RuCu3Ga5 (I-4m2, no. 119) by r2SCAN → a-axis length 3.918 Å, unit-cell parameter c 18.18 Å, calculated density 7.619 g/cc, average nearest-neighbor distance 2.420 Å, minimum first-shell coordination distance d_min of Ga 2.385 Å, maximum distance from Ga to its first-shell neighbors 3.124 Å
Sc5Sb4Te (I4/m, no. 87) by r2SCAN → a-axis length 9.299 Å, unit-cell parameter c 5.883 Å, calculated density 5.480 g/cc, average nearest-neighbor distance 2.909 Å
InGa2Sb3As6 (P3m1) by r2SCAN+D3(BJ) → a-axis length 4.006 Å, unit-cell parameter c 24.73 Å, calculated density 5.163 g/cc, average nearest-neighbor distance 2.576 Å
Y2WMoSi2C (Cm, no. 8), -2% uniaxial strain along [001] by r2SCAN → a-axis length 10.98 Å, b-axis length 3.874 Å, unit-cell parameter c 6.989 Å, calculated density 7.153 g/cc, average nearest-neighbor distance 2.308 Å, minimum first-shell coordination distance d_min of C 1.995 Å
RuCo3Ag (R3m, no. 160), at 4 GPa by r2SCAN → a-axis length 2.617 Å, unit-cell parameter c 32.03 Å, calculated density 10.12 g/cc, average nearest-neighbor distance 2.501 Å, minimum first-shell coordination distance d_min of Co 2.425 Å, maximum distance from Co to its first-shell neighbors 2.740 Å
BeHg3SeTe3 (Amm2, no. 38) by r2SCAN → a-axis length 4.402 Å, b-axis length 8.828 Å, unit-cell parameter c 12.56 Å, calculated density 7.298 g/cc, average nearest-neighbor distance 2.580 Å, minimum first-shell coordination distance d_min of Be 2.460 Å
O (I4/mmm), at 4 GPa by r2SCAN+D3(BJ) → a-axis length 2.309 Å, unit-cell parameter c 7.080 Å, calculated density 2.816 g/cc, relative volume change -8.646 %; vs lab value: O (solid) at ambient pressure: density = 1.568 g/cm³ (0 K)
Cd2Pb2SnSe5 (I4/mmm, no. 139), at 4 GPa by r2SCAN → a-axis length 4.152 Å, unit-cell parameter c 28.93 Å, calculated density 7.675 g/cc, average nearest-neighbor distance 2.813 Å, average distance from the Cd site to its 6 nearest neighbors 2.883 Å